Within r2SCAN, hcp Ag (space group P63/mmc) (-3.6% biaxial strain in the (0001) plane, other dimensions held) is found to have a lowest q = 0 optical phonon frequency ν_opt (minus sign if imaginary) of 69.60 cm-1.
Within PET-OMat-S (machine-learned potential), Al₃GaN₄ (space group Cm) (Cm configuration) is found to have an E_rel (reference: Pm ordering, 38% unlike pairs) of 0.912 meV atom⁻¹.
Within PBE, PdCo2Ni (space group P21/m) is found to have an electronic density of states near the Fermi level (within about 0.2 eV) of 0.939 states/eV per atom, an electron spin polarization in an energy window around E_F of -67.45 % and a largest on-site spin moment of 1.792 μB.
Within PBEsol, Al₂InN₆Sc₃ (space group P3m1) (at a pressure of 2 GPa) (remark: without LO-TO splitting) is found to have an ω_max(Γ) of 707 cm-1.